compound, symmetry, case, functional, computed widest gap near the Fermi level [eV], computed gap between filled and empty levels [eV]
Cd2S2SeZn, "Cm, No. 8", "gallium incorporated on the zinc sublattice (Ga_Zn), 1-in-5 replacement", DFT (r2SCAN), 1.434, 0.000
AsGaInP, "Pmm2, No. 25", -, hybrid DFT (HSE06), 1.140, 1.140